Q: What does r²SCAN give for tetragonal ThFe₂Ge₂ (I4/mmm, #139)?
A: The max. atomic moment is 2.61 Bohr magnetons, the μ_0M_s is 0.00 T, the absolute DOS spin polarization at E_F is 0.0 % and the magnetic energy difference ΔE = E_other − E_FM (lowest-energy other order) is -11 meV per magnetic atom.

Q: What does r2SCAN+U+rVV10 give for K2NiMnCl6 (P4/mbm)?
A: The calculated energy gap is 2.44 eV.